DFT results

MnBaSb$_{2}$ [P4/nmm] by DFT (r2SCAN) => formation energy from the elements -0.8 eV/atom
RuTiMn$_{2}$O$_{6}$ [P1] by r2SCAN+U => formation energy from the elements -2.2 eV/atom
CuLu2O6Ru [No. 11] by DFT (r2SCAN) => formation energy from the elements -2.4 eV/atom
InS [Pnnm] by DFT-PBE => formation energy from the elements -0.5 eV/atom; vs measured: formation enthalpy = -138.1 kJ/mol (298.15 K)